uncovered (110) face of tantalum, surface Ta atom (bonded to 10 Ta, and to Hf of the adsorbate; 0.1 Å below the adsorbate-free surface's top heavy atom) beside the adsorbed product of the step Hf(NMe2)4 → Hf(NMe2)3* + NMe2*, θ = 0.81 nm⁻² | r²SCAN on r²SCAN+rVV10 geometries (remark: the product may have lower forms) | initial-state Bader charge of Ta (no core hole) -0.35 e | Bader atomic charge q(Ta) in the core-hole final state, hole charge counted -1.13 e
structurally distorted (100)-oriented cubic TaN with a bare surface, surface Ta atom (bonded to 5 N, and to F of the adsorbate; 0.5 Å below the adsorbate-free surface's top heavy atom) beside reacted CF (split into C (on N and Ta) and F (on Ta)), θ = 0.65 nm⁻² | r²SCAN on r²SCAN+rVV10 geometries (remark: the thin slab distorts; the surface is metastable, as it has a lower form; other products may be lower) | initial-state Bader charge of Ta (no core hole) 2.20 e | Bader atomic charge q(Ta) in the core-hole final state, hole charge counted 1.71 e